When monoclinic S3Se5V4 (space group Cm) is calculated with rVV10, the VSe2–VS2 mixing energy (R-3m endmembers as reference) is -3.260 meV atom⁻¹ and the Poisson's ratio νH in the Hill approximation is 0.282.